Computed values

## BiInTe3 [P21/m]
G₀W₀@HSE06 with spin-orbit coupling results
E_inv (G0W0, negative for inverted bands): 0.89 eV
classification margin from one-shot GW: 0.89 eV